Simulation summary

When defect chalcopyrite CdGa2Te4 in I-4 is calculated with DFT-PBEsol, the calculated largest energy gap near the Fermi level is 1.127 eV and the calculated highest occupied to lowest unoccupied eigenvalue gap is 1.127 eV.
We ran DFT-r2SCAN on ordered Hf0.5Ti0.5N (010) in C2/m (thickness t = 6.1 Å) and found that its work function φ is 3.3 eV.
We ran PET-OMAD-S+D3(BJ) (machine-learned potential) on Cd5HgS3TeSe2 in Pm and found that its polycrystalline shear wave velocity is 1.539 km s⁻¹ and its Debye characteristic temperature from elastic data is 173.7 K.
When a sheet of Bi3SbS2TeSe3 in Cm (1 layer) is calculated with r2SCAN+D4 (remark: doubtful), the E_vac − E_VBM is 6.2 eV.